Calculated properties

Ca6Mg(CO3)7 (R-3), temperature: 300
functional: DFT (r2SCAN)
κL along the highest-κ direction at room temperature (r2SCAN, BTE): 1.73 W/mK
average lattice thermal conductivity κL at room temperature without isotope scattering (Boltzmann transport equation, r2SCAN): 1.68 W/mK
four-phonon scattering fraction for heat-carrying modes at room temperature from the Boltzmann transport equation with r2SCAN: 34.0 %
κ-weighted median phonon MFP (r2SCAN, BTE, 300 K): 12.0 nm
phononic thermal conductivity κph parallel to the crystallographic a axis at room temperature from the BTE at the r2SCAN level: 1.73 W/mK
κph(300 K) parallel to b from the Peierls–Boltzmann equation at the r²SCAN level: 1.73 W/mK

barium copper oxide BaCu2O4 (Cmmm, orthorhombic), temperature: 300
functional: DFT (r2SCAN)
κL along the highest-κ direction at room temperature (r2SCAN, BTE): 26.83 W/mK
average lattice thermal conductivity κL at room temperature without isotope scattering (Boltzmann transport equation, r2SCAN): 12.55 W/mK
four-phonon scattering fraction for heat-carrying modes at room temperature from the Boltzmann transport equation with r2SCAN: 9.3 %
κ-weighted median phonon MFP (r2SCAN, BTE, 300 K): 14.0 nm
phononic thermal conductivity κph parallel to the crystallographic a axis at room temperature from the BTE at the r2SCAN level: 26.83 W/mK
κph(300 K) parallel to b from the Peierls–Boltzmann equation at the r²SCAN level: 4.26 W/mK

cobalt aluminum oxide Co4Al2O9 (P-3c1, trigonal), temperature: 300
functional: DFT (r2SCAN)
κL along the highest-κ direction at room temperature (r2SCAN, BTE): 45.42 W/mK
average lattice thermal conductivity κL at room temperature without isotope scattering (Boltzmann transport equation, r2SCAN): 44.29 W/mK
four-phonon scattering fraction for heat-carrying modes at room temperature from the Boltzmann transport equation with r2SCAN: 1.4 %
κ-weighted median phonon MFP (r2SCAN, BTE, 300 K): 131.5 nm
phononic thermal conductivity κph parallel to the crystallographic a axis at room temperature from the BTE at the r2SCAN level: 45.42 W/mK
κph(300 K) parallel to b from the Peierls–Boltzmann equation at the r²SCAN level: 45.42 W/mK

Mo2SiSe2S4 (P-3m1, trigonal), temperature: 300
functional: r²SCAN+rVV10
κL along the highest-κ direction at room temperature (r2SCAN, BTE): 55.16 W/mK
average lattice thermal conductivity κL at room temperature without isotope scattering (Boltzmann transport equation, r2SCAN): 40.81 W/mK
four-phonon scattering fraction for heat-carrying modes at room temperature from the Boltzmann transport equation with r2SCAN: 2.0 %
κ-weighted median phonon MFP (r2SCAN, BTE, 300 K): 111.7 nm
phononic thermal conductivity κph parallel to the crystallographic a axis at room temperature from the BTE at the r2SCAN level: 55.16 W/mK
κph(300 K) parallel to b from the Peierls–Boltzmann equation at the r²SCAN level: 55.16 W/mK

Na2In2Sb7As (P21/m, monoclinic), temperature: 300
functional: DFT (r2SCAN)
κL along the highest-κ direction at room temperature (r2SCAN, BTE): 1.52 W/mK
average lattice thermal conductivity κL at room temperature without isotope scattering (Boltzmann transport equation, r2SCAN): 0.76 W/mK
four-phonon scattering fraction for heat-carrying modes at room temperature from the Boltzmann transport equation with r2SCAN: 19.7 %
κ-weighted median phonon MFP (r2SCAN, BTE, 300 K): 10.6 nm
phononic thermal conductivity κph parallel to the crystallographic a axis at room temperature from the BTE at the r2SCAN level: 0.37 W/mK
κph(300 K) parallel to b from the Peierls–Boltzmann equation at the r²SCAN level: 1.52 W/mK

G-type lanthanum disilicate, temperature: 300
functional: DFT (r2SCAN)
κL along the highest-κ direction at room temperature (r2SCAN, BTE): 1.62 W/mK
average lattice thermal conductivity κL at room temperature without isotope scattering (Boltzmann transport equation, r2SCAN): 1.47 W/mK
four-phonon scattering fraction for heat-carrying modes at room temperature from the Boltzmann transport equation with r2SCAN: 9.4 %
κ-weighted median phonon MFP (r2SCAN, BTE, 300 K): 10.5 nm
phononic thermal conductivity κph parallel to the crystallographic a axis at room temperature from the BTE at the r2SCAN level: 1.31 W/mK
κph(300 K) parallel to b from the Peierls–Boltzmann equation at the r²SCAN level: 1.47 W/mK

AlSiCN (Pmn21), temperature: 300
functional: DFT (r2SCAN)
κL along the highest-κ direction at room temperature (r2SCAN, BTE): 295.15 W/mK
average lattice thermal conductivity κL at room temperature without isotope scattering (Boltzmann transport equation, r2SCAN): 262.06 W/mK
four-phonon scattering fraction for heat-carrying modes at room temperature from the Boltzmann transport equation with r2SCAN: 1.5 %
κ-weighted median phonon MFP (r2SCAN, BTE, 300 K): 458.3 nm
phononic thermal conductivity κph parallel to the crystallographic a axis at room temperature from the BTE at the r2SCAN level: 295.15 W/mK
κph(300 K) parallel to b from the Peierls–Boltzmann equation at the r²SCAN level: 235.91 W/mK

cesium potassium arsenide CsKAs (R-3m, rhombohedral), temperature: 300
functional: DFT (r2SCAN)
κL along the highest-κ direction at room temperature (r2SCAN, BTE): 0.49 W/mK
average lattice thermal conductivity κL at room temperature without isotope scattering (Boltzmann transport equation, r2SCAN): 0.47 W/mK
four-phonon scattering fraction for heat-carrying modes at room temperature from the Boltzmann transport equation with r2SCAN: 14.9 %
κ-weighted median phonon MFP (r2SCAN, BTE, 300 K): 2.6 nm
phononic thermal conductivity κph parallel to the crystallographic a axis at room temperature from the BTE at the r2SCAN level: 0.49 W/mK
κph(300 K) parallel to b from the Peierls–Boltzmann equation at the r²SCAN level: 0.49 W/mK

mercury selenide Hg2Se5 (C2, monoclinic), temperature: 300
functional: r²SCAN+rVV10
κL along the highest-κ direction at room temperature (r2SCAN, BTE): 0.79 W/mK
average lattice thermal conductivity κL at room temperature without isotope scattering (Boltzmann transport equation, r2SCAN): 0.68 W/mK
four-phonon scattering fraction for heat-carrying modes at room temperature from the Boltzmann transport equation with r2SCAN: 12.4 %
κ-weighted median phonon MFP (r2SCAN, BTE, 300 K): 17.5 nm
phononic thermal conductivity κph parallel to the crystallographic a axis at room temperature from the BTE at the r2SCAN level: 0.62 W/mK
κph(300 K) parallel to b from the Peierls–Boltzmann equation at the r²SCAN level: 0.62 W/mK

chalcopyrite cadmium germanium phosphide, temperature: 300
functional: DFT (r2SCAN)
κL along the highest-κ direction at room temperature (r2SCAN, BTE): 14.03 W/mK
average lattice thermal conductivity κL at room temperature without isotope scattering (Boltzmann transport equation, r2SCAN): 14.51 W/mK
four-phonon scattering fraction for heat-carrying modes at room temperature from the Boltzmann transport equation with r2SCAN: 11.6 %
κ-weighted median phonon MFP (r2SCAN, BTE, 300 K): 337.9 nm
phononic thermal conductivity κph parallel to the crystallographic a axis at room temperature from the BTE at the r2SCAN level: 14.02 W/mK
κph(300 K) parallel to b from the Peierls–Boltzmann equation at the r²SCAN level: 14.02 W/mK
experiment: thermal conductivity 0.11 W/(cm K), or 11 W/(m K) (polycrystal, 298.2 K, n-type, stoichiometric)

2H delafossite copper aluminum oxide, temperature: 300
functional: DFT (r2SCAN)
κL along the highest-κ direction at room temperature (r2SCAN, BTE): 81.16 W/mK
average lattice thermal conductivity κL at room temperature without isotope scattering (Boltzmann transport equation, r2SCAN): 65.26 W/mK
four-phonon scattering fraction for heat-carrying modes at room temperature from the Boltzmann transport equation with r2SCAN: 8.3 %
κ-weighted median phonon MFP (r2SCAN, BTE, 300 K): 74.0 nm
phononic thermal conductivity κph parallel to the crystallographic a axis at room temperature from the BTE at the r2SCAN level: 55.78 W/mK
κph(300 K) parallel to b from the Peierls–Boltzmann equation at the r²SCAN level: 55.78 W/mK
experiment: CuAlO2 (delafossite, R-3m): thermal conductivity 3.5 W/(m K) (298 K, bulk material)

zirconium tin oxide ZrSn2O6 (C2/m, monoclinic), temperature: 300
functional: DFT (r2SCAN)
κL along the highest-κ direction at room temperature (r2SCAN, BTE): 36.49 W/mK
average lattice thermal conductivity κL at room temperature without isotope scattering (Boltzmann transport equation, r2SCAN): 21.42 W/mK
four-phonon scattering fraction for heat-carrying modes at room temperature from the Boltzmann transport equation with r2SCAN: 4.0 %
κ-weighted median phonon MFP (r2SCAN, BTE, 300 K): 93.1 nm
phononic thermal conductivity κph parallel to the crystallographic a axis at room temperature from the BTE at the r2SCAN level: 14.03 W/mK
κph(300 K) parallel to b from the Peierls–Boltzmann equation at the r²SCAN level: 36.49 W/mK

Mg3AsP (P3m1, trigonal), temperature: 300
functional: r²SCAN+rVV10
κL along the highest-κ direction at room temperature (r2SCAN, BTE): 2.10 W/mK
average lattice thermal conductivity κL at room temperature without isotope scattering (Boltzmann transport equation, r2SCAN): 2.07 W/mK
four-phonon scattering fraction for heat-carrying modes at room temperature from the Boltzmann transport equation with r2SCAN: 12.8 %
κ-weighted median phonon MFP (r2SCAN, BTE, 300 K): 11.8 nm
phononic thermal conductivity κph parallel to the crystallographic a axis at room temperature from the BTE at the r2SCAN level: 2.02 W/mK
κph(300 K) parallel to b from the Peierls–Boltzmann equation at the r²SCAN level: 2.02 W/mK

copper hafnium telluride Cu2HfTe3 (C2/m, monoclinic), temperature: 300
functional: r²SCAN+rVV10
κL along the highest-κ direction at room temperature (r2SCAN, BTE): 3.96 W/mK
average lattice thermal conductivity κL at room temperature without isotope scattering (Boltzmann transport equation, r2SCAN): 2.81 W/mK
four-phonon scattering fraction for heat-carrying modes at room temperature from the Boltzmann transport equation with r2SCAN: 6.5 %
κ-weighted median phonon MFP (r2SCAN, BTE, 300 K): 61.5 nm
phononic thermal conductivity κph parallel to the crystallographic a axis at room temperature from the BTE at the r2SCAN level: 2.37 W/mK
κph(300 K) parallel to b from the Peierls–Boltzmann equation at the r²SCAN level: 3.96 W/mK

ordered Mg0.75Cd0.25Sb2 (P1, triclinic)
functional: r²SCAN+rVV10
κL along the highest-κ direction at room temperature (r2SCAN, BTE): 3.43 W/mK

CuZn2Au3Si2Te8 (P2, monoclinic)
functional: DFT (r2SCAN)
κL along the highest-κ direction at room temperature (r2SCAN, BTE): 0.95 W/mK